First-principles data

According to DFT (LDA), monoclinic (P21/c) Hf0.5Zr0.5O2 with Nb on 12.5% of the cation sites and compensating vacancies on 3.12% of the cation sites (stress-free, one quasi-random Zr14Hf13Nb4O64 cell) (remark: not checked against measurements) has an energy relative to the polar Pca21 phase of -52.1 meV per formula unit.
According to r²SCAN ΔSCF on r²SCAN+rVV10 geometries, a surface Ni atom (bonded to 6 Al and 3 Ni, and to C of the adsorbate; level with the adsorbate-free surface's top heavy atom; one of 2 alike) beside intact adsorbed CF on clean (110)-oriented NiAl surface (adsorbed at an areal density of 1.08/nm²) (remark: its lab check passed, but had no case like this; at best metastable, as a reacted form is lower) has a core-level Ni 2p3/2 binding energy (from the Fermi level, calibrated to one measured line) of 852.86 eV, a core-level Ni 2p3/2 binding-energy shift (relative to the substrate's own line) of -0.02 eV, an initial-state part of the Ni 2p3/2 shift (relative to the substrate's own line) of 0.07 eV and a final-state (screening) part of the Ni 2p3/2 shift (relative to the substrate's own line) of -0.09 eV.
According to DFT (r2SCAN), Cr in fcc Au: grain-boundary diffusion, Σ9 (221)[1$\bar{1}$0] symmetric tilt (remark: this method missed its lab check; may depend on the cell's width) has a migration barrier of the Cr interstitial or interstitialcy (along [1-10]) of 0.56 eV and a migration barrier of the Cr interstitial or interstitialcy (along [11-4]) of 0.59 eV.
At the RPBE//r²SCAN+rVV10 level, the reaction Mo(MeCp)(CO)2(NO) → O* + C8H7MoNO2* (Mo(MeCp)(CO)2(NO) = dicarbonyl(methylcyclopentadienyl)(nitrosyl)molybdenum) on bare C54-TiSi2(001) (1.57 nm² cell) (remark: r2SCAN+rVV10 missed its lab check on barriers; other bonds change too; the slab has a lower form) shows a transition-state energy (relative to the separated reactants) of -1.43 eV.
At the DFT (r2SCAN) level, a Zn atom (bonded to 4 O; 3.69 Å from the defect) at interstitial H (charge -1; as H on metal; nearest metals Ga at 1.6 Å, Ga at 2.5 Å, Ga at 2.8 Å, Ga at 3.0 Å and Ga at 3.3 Å) in amorphous gallium zinc oxide with an atomic Ga:Zn ratio of 5:1 (remark: such values missed their lab check; a learned potential made the glass; usually not the lowest form at this charge) shows a quadrupole coupling C_Q of ⁶⁷Zn of 26.9 MHz and a field-gradient asymmetry η of 0.58.
According to r²SCAN+rVV10//rev-vdW-DF2, the surface reaction SiCl_ads + H_ads → HCl_ads + Si_ads on Ni(111) (remark: not checked against measurements) has a reaction energy (each species adsorbed separately) of 1.82 eV.
At the LDA on r²SCAN+rVV10 geometries level, a vacancy of O at the 180° domain wall on (010) in polar orthorhombic (Pca21) Hf0.5Zr0.5O2 (with the tetragonal pattern kept and the polar layers in register, cations ordered in planes that alternate along c, charge 0, defect at (0.25, 0.25, 0.25) of the non-polar parent's cell, 4-fold O site, one defect per 53 Å² of wall) (remark: not checked against measurements) shows a binding energy to the wall (positive if they attract) of -0.003 eV and a size of its energy difference between the two domains of 0.034 eV.
At the HSE06 ΔSCF on r²SCAN+rVV10 geometries level, an F atom (in F5Mo; bonded to Mo; F-Mo 1.81 Å; one of 2 alike) of reacted MoF6 (split into F5Mo (on O and Ti) and F (on Ti)) on bare anatase TiO2(101) (coverage 0.86 per nm²) (remark: not checked against measurements; other products may be lower; less sure, as electrons probably drifted into a level that the hole pulls down) shows a core-level F 1s binding-energy shift (relative to F bonded to Mo in gaseous MoF6) of -1.82 eV.
At the LAK on r²SCAN geometries level, a Zn atom (bonded to 4 O at 1.88 to 2.09 Å) in a-InGaZnO (In:Ga:Zn = 1:3:2) (sample 2, generated by quenching, no defect introduced) (remark: such values missed their lab check; a learned potential made the glass; the sign means little, as η is near 1) shows a quadrupole coupling C_Q of ⁶⁷Zn of 24.0 MHz.
According to detailed balance with unit sticking on r²SCAN+rVV10//rev-vdW-DF2, AlCpCl2 adsorbed on Al/Sc-terminated Al3Sc(111) (remark: the same calculation in rev-vdW-DF2 missed its lab check on binding energies; some starts fell apart, so it may be short-lived) has a log10 of the desorption rate constant in s⁻¹ (200 °C) of -2.4, a log10 of the desorption rate constant in s⁻¹ (300 °C) of 0.9 and a log10 of the desorption rate constant in s⁻¹ (400 °C) of 3.2.
At the HSE06 on r²SCAN geometries level, an In atom (bonded to 6 O; 2.59 Å from the defect) at an O vacancy holding one H (charge +1; as H on metal; the missing O was bonded to 4 In; nearest metals In at 2.1 Å, In at 2.2 Å, In at 2.3 Å, In at 2.6 Å and In at 3.5 Å) in a-InGaZnO (In:Ga:Zn = 10:1:1) (remark: such values missed their lab check, which had only other elements; a learned potential made the glass) shows a quadrupole coupling C_Q of ¹¹⁵In of 245 MHz.
According to LAK on r²SCAN geometries, an O atom (bonded to 1 In and 3 Zn; 2.25 Å from the defect) at interstitial H (charge +1; as a hydroxyl; nearest metals Zn at 2.4 Å, Zn at 2.4 Å, Zn at 2.6 Å, Zn at 2.7 Å and Zn at 2.7 Å) in amorphous indium zinc oxide with an atomic In:Zn ratio of 1:5 (remark: such values missed their lab check; a learned potential made the glass) has a quadrupole coupling C_Q of ¹⁷O of 2.75 MHz.
According to r²SCAN with semicore states, the 96 O atoms in amorphous InGaZnO4 of low density (5.24 g/cm³) (defect-free, quenched sample 5) (remark: such values missed their lab check; a learned potential made the glass) has a mean size of the quadrupole coupling C_Q of ¹⁷O (over all) of 4.03 MHz, a mean size of the quadrupole coupling C_Q of ¹⁷O (over the 62 bonded to 3 metals) of 4.80 MHz and a mean size of the quadrupole coupling C_Q of ¹⁷O (over the 33 bonded to 4 metals) of 2.57 MHz.
At the hybrid DFT (HSE06) level, a Mo-for-Hf substitution in zircon-type hafnium(IV) silicate (remark: a further charge may be stable) shows a highest stable charge of 2 e.
At the harmonic transition-state theory on rev-vdW-DF2 level, the reaction O2* → 2 O* on Rh(111) precovered with 1.9 acac per nm² (1.57 nm² cell, acac: acetylacetonate) (remark: this method missed its lab check on clean surfaces' barriers) shows a log10 of the forward rate constant in s⁻¹ (200 °C) of 12.3, a log10 of the forward rate constant in s⁻¹ (300 °C) of 12.4, a log10 of the forward rate constant in s⁻¹ (400 °C) of 12.5 and a log10 of the backward rate constant in s⁻¹ (300 °C, per site at unit coverages) of -9.4.
According to r²SCAN with a full core hole, an O atom (neighbours In at 2.03 Å (which has 6 O), In at 2.08 Å (6 O), Zn at 2.11 Å (5 O), In at 2.27 Å (6 O)) in amorphous In-Ga-Zn oxide (In:Ga:Zn = 5:1:3) (defect-free, quenched sample 2, 1 eV broadening, energy scale calibrated to ZnO's measured peak) (remark: such values missed their lab check; a learned potential made the glass) has an onset of the O K-edge absorption (where the cross-section reaches 0.25 Mb) of 531.57 eV, a centroid of the O K-edge absorption (over 528 to 548 eV) of 538.52 eV, a peak energy of the O K-edge absorption (1st of 4 peaks) of 533.2 eV, a peak energy of the O K-edge absorption (2nd of 4 peaks) of 535.9 eV, a peak energy of the O K-edge absorption (3rd of 4 peaks) of 539.5 eV and a peak energy of the O K-edge absorption (4th of 4 peaks) of 542.4 eV.
According to r²SCAN on r²SCAN+rVV10 geometries, a surface Ti atom (bonded to 5 N, and to O of the adsorbate; 0.5 Å above the adsorbate-free surface's top heavy atom) beside adsorbed atomic O on clean (100)-oriented TiN surface (adsorbed at an areal density of 0.86/nm²) (remark: a bond of the surface opens) has a Bader charge of Ti (ground state) of 1.99 e and a Bader charge of Ti (with the core hole, counting its charge) of 1.69 e.
According to PBEsol ΔSCF on r²SCAN+rVV10 geometries, an I atom (bonded to Al of the surface) of reacted SiI4 (split into I3Si (on Al and O) and I (on Al)) on pristine (0001) facet of α-phase Al$_2$O$_3$ (adsorbed at an areal density of 0.73/nm²) (remark: its lab check passed, but had no case like this; other products may be lower) has a core-level I 3d5/2 binding energy (from the vacuum level of the adsorbate-free surface, calibrated to one measured line) of 624.85 eV.
According to DFT (r2SCAN), polar Pca2₁ orthorhombic HfO$_2$ ((001) film, ε$_{biax}$ = -3%, homogeneous ferroelectric switching with a tetragonal intermediate structure) (remark: the same calculation in r2SCAN+rVV10 missed its lab check; real films switch at far lower fields) has an intrinsic coercive field from the path's steepest slope (forward) of 22.3 MV/cm and an intrinsic coercive field from the path's steepest slope (backward) of 21.7 MV/cm.
At the scalar-relativistic PBE0 level, an isolated neutral Kr–Rb atom pair (lowest state found, referenced to the free atoms) (remark: not checked against measurements) shows an interaction energy (2.2 Å apart) of 4.154 eV, an interaction energy (2.4 Å apart) of 2.171 eV, an interaction energy (2.6 Å apart) of 1.130 eV, an interaction energy (2.8 Å apart) of 0.592 eV, an interaction energy (3 Å apart) of 0.317 eV and an interaction energy (3.25 Å apart) of 0.153 eV.
According to HSE06 on r²SCAN geometries, the I2 stacking fault on (0001) in InN (space group P63mc) (remark: the same calculation in r2SCAN missed its lab check) has a fault energy of 101 mJ/m².
At the RPBE//r²SCAN+rVV10 level, the reaction 1/2 F2(g) → F(surface) on F-adsorbed Mo(100) (θ = 20.2 F/nm², initially adsorbate-free surface) (periodic surface cell, 0.79 nm² in area) (remark: r2SCAN+rVV10 missed its lab check; a rebuilt layer, which a real surface needn't reach; r2SCAN+rVV10's magnetism here may be an artefact) shows a mean reaction energy (from zero up to this coverage) of -3.34 eV and a mean reaction energy (from 15.2 per nm² up to this coverage) of -2.71 eV.
According to r²SCAN+rVV10, a surface Ge atom (bonded to 3 Ge, and to F of the adsorbate; 0.4 Å below the adsorbate-free surface's top heavy atom) beside reacted XeF2 (split into Xe (with no bond to the surface) and 2 × F (on Ge)) on bare Ge(100) in the p(2×2) buckled-dimer reconstruction (adsorbed at an areal density of 0.78/nm²) (remark: other products may be lower) has a shortest bond length Ge-Ge of 2.47 Å, a longest bond length Ge-Ge of 2.58 Å and a bond length Ge-F (to the adsorbate) of 1.77 Å.
At the DFT (PBEsol) level, wurtzite GaN with La on 16.7% of the cation sites (stress-free, one quasi-random Ga40La8N48 cell) (remark: not checked against measurements) shows a lattice constant a of 3.316 Å and a lattice constant c of 5.329 Å.
According to r²SCAN+rVV10, H2O adsorbed on a full inhibitor layer of butylphosphonic acid (bound by BuPO3H2 + OH* → PC4H10O3* + H2O; 3.4 per nm²) on non-crystalline SiO$_2$ with 4.1 surface OH groups per square nanometer (1.45 nm² of surface per supercell) (remark: this method missed its lab check on layers' densities and losses; one patch of a glass that a learned potential made; the slab has a lower form) has a molecular adsorption energy (negative if bound) of -0.86 eV.
According to rev-vdW-DF2, Co_N defect in a freestanding h-BN monolayer (remark: depends on the cell's size; a lower bound, as the guest's own compounds aren't counted; not checked against measurements) has a formation energy when neutral (B-rich, with Co from hcp Co) of 4.71 eV and a formation energy when neutral (N-rich, with Co from hcp Co) of 7.26 eV.
According to r²SCAN+rVV10, the reaction Zr-O + H2O → Zr-OH + H-O of one molecule with one Zr-O bond in Zr$_2$Al$_2$O$_7$ with an amorphous structure (at a representative 2.28 Å Zr–O bond, with the attacked Zr coordinated by 8 O, and the leaving O by 2 Al and 2 Zr at 99°, 102° and 135° to that bond) (remark: this method missed its lab check on reaction energies; a learned potential made the glass; other bonds change too; the search is unsure in glasses with a metal; the attacked bond doesn't fully break) has a reaction energy (from the free gas and the empty glass, negative if favourable) of 1.50 eV.
According to HSE06 at r²SCAN's lattice, a substitutional Mg impurity in Si (elemental silicon) (charge -1, C3v but nearly Td symmetry) has a mean distance from Mg to 3 Si neighbours (for the defect's Mg, 64-site cell, one k-point) of 2.495 Å.
At the LAK on r²SCAN+rVV10 geometries level, 2H-MoS$_2$:V (P63/mmc, [V] = 3.7×10²⁰ cm⁻³, 2% of Mo sites) (layered bulk, neutral dopants in a periodic supercell, undoped r2SCAN+rVV10 lattice parameters, without SOC) (remark: not checked against measurements) shows a Fermi level below the valence band edge (undoped host with as many holes in rigid bands) of 0.243 eV and a density of states at the Fermi level (undoped host with as many holes in rigid bands) of 2.3e+21 per eV per cm³.
At the r²SCAN+rVV10 level, an F atom (bonded to P; one of 3 alike) of gaseous phosphorus trifluoride (PF3) (gas phase, single molecule) shows a bond length F-P of 1.57 Å.
According to transition-state theory on optB88-vdW//r²SCAN+rVV10, tetrakis(dimethylamido)zirconium adsorbed on a full inhibitor layer of butanethiol (bound by BuSH → C4H9* + S* + ½ H2; 2.7 per nm²), less one molecule per cell, on clean W(110) (10 Pa gas pressure, 1.48 nm² cell) (remark: not checked against measurements; its electronic state is in doubt; with estimated vibrations) has a log10 of the equilibrium fractional coverage by the intact molecule, ignoring reactions (250 °C) of -3.8.
At the ωB97X-D3(BJ) level, gaseous CHFBrI⁻ (doublet, in loosely held pieces, anion of: bromofluoroiodomethane) shows a Hirshfeld spin population on the H atom of 0.04, a Hirshfeld spin population on the F atom of 0.12, a Hirshfeld spin population on the Br atom of 0.14 and a Hirshfeld spin population on the I atom of 0.01.